formula  symmetry  system  theory  theoretical bandgap energy [eV]  expt.
stannic oxide  P63/mmc, hexagonal  -  HSE06@PBE  3.52  SnO2 (phase not stated): band gap 3.6 eV (macroscopic bulk)
β-TaNO  P21/c, monoclinic  at 5 GPa  HSE06  3.15  TaNO (P21/c) at ambient pressure: band gap 2.5 eV (approximate value)
Bi2RuTiO6  R-3m, rhombohedral  -  HSEsol  0.64  -
SnGe5  P21/m, monoclinic  +0.5% biaxial strain in the (001) plane  v2-sregTM  0.00  -
KNaTa2O6  Amm2, orthorhombic  +4.5% biaxial strain in the (001) plane  r²SCAN  2.38  -
Rb2LaInO4  P2/m, monoclinic  on the lattice of Rb2LaYO4  HSE06  3.19  -
cubic cadmium(II) telluride  -  +4.5% shear strain between [001] and [110]  GLLB-SC  1.17  unstrained CdTe (sphalerite, F-43m): band gap 1.5 eV (at Γ)
scandium dioxide  C2/m, monoclinic  +1.2% biaxial strain in the (001) plane  TASK  4.49  -
AlZrSc5Sn  Amm2, orthorhombic  on the lattice of MgZrSc5Sn  HSE06  0.00  -
ZrNi2Cd5  I4/mmm  on the lattice of ZrNi2Al5  r²SCAN  0.00  -
CaSc2O4  Pnma  +1.5% uniaxial strain along [010]  PBE0  5.96  -
Ag2ZnF4  I4/mmm, tetragonal  -  SG4  0.78  -